Calculated properties

monoclinic HfO2, O–O complex (O_i–O_i), charge -2, atom: Hf with 9 O at 2.06 to 2.74 Å, 2.1 Å from the defect; r2SCAN; Hf Bader charge q (ground state): 2.63 e; Bader charge difference Δq of Hf (defective minus pristine crystal): -0.02 e